{"compound": "orthorhombic Hg3CdSeTe3", "space_group": "#38", "system": "Cu-for-Hg substitution (next to 1 Se and 3 Te), 1 out of 12", "method": "r2SCAN+SOC", "remark": "doubtful: it includes the strain energy of another functional's geometry", "energy of substitution [eV]": 0.39}
{"compound": "zircon-type HfSiO4", "system": "Pd-for-Hf substitution, 1 out of 8", "method": "LDA", "remark": "doubtful: it includes the strain energy of another functional's geometry", "energy of substitution [eV]": 12.87}